Computed values

## ThCdNAs [No. 166], neutral As vacancy defect, 32-atom simulation cell, with respect to the elemental phases
PBEsol results
remark: doubtful
E$_{f}$: 1.63 eV

## Ge$_{8}$SSe$_{3}$Te$_{4}$ [No. 6], neutral S on the Ge site (site 4 of 8), 32-atom simulation cell, with respect to the elemental phases
HSE06 results
remark: doubtful: it includes the strain energy of another functional's geometry
E$_{f}$: 1.04 eV

## Pd$_{6}$Ag$_{2}$B [No. 225], neutral B vacancy defect, 36-atom simulation cell, with respect to the elemental phases
vdW-DF3-opt2 results
remark: doubtful: it includes the strain energy of another functional's geometry
E$_{f}$: 1.38 eV

## TaRh$_{7}$ [No. 225], neutral O interstitial, Rh-rich limit, 32-atom supercell
r2SCAN+D3(BJ)-ATM results
E$_{f}$: 0.30 eV

## CaMgP [No. 139], neutral Mg vacancy defect, 30-atom simulation cell, with respect to the elemental phases
HSE06 results
remark: doubtful: it includes the strain energy of another functional's geometry
E$_{f}$: 1.02 eV

## ordered In$_{0.2}$Ga$_{0.8}$As [No. 119], neutral As vacancy defect (site 2 of 3), 30-atom simulation cell, with respect to the elemental phases
r2SCAN+D3(BJ)-ATM results
remark: doubtful: it includes the strain energy of another functional's geometry
E$_{f}$: 3.73 eV

## Sc4HfTiO10 [Cm], neutral Ti-on-Sc antisite (site 2 of 4), 48-atom cell, from the pure elements
HSE06 results
remark: doubtful: it includes the strain energy of another functional's geometry
E$_{f}$: 1.92 eV

## PtSeTe [No. 12], neutral H interstitial, 36-atom simulation cell, with respect to the elemental phases
TM results
remark: doubtful: it includes the strain energy of another functional's geometry
E$_{f}$: 0.66 eV